Calculated properties

Task: estimate the r²SCAN result for PtSn2 [P31m, trigonal] (constrained to the PtBi2 lattice).
Answer: DOS near E_F (about ±0.4 eV) 0.552 states/eV per atom

Q: What does optB86b-vdW give for CsCr2O6 [Fd-3m, cubic]?
A: The DOS near E_F (about ±0.4 eV) is 0.456 states/eV per atom, the spin polarization ratio near the Fermi energy is 64.13 % and the largest local magnetic moment (spin contribution) is 0.539 μB.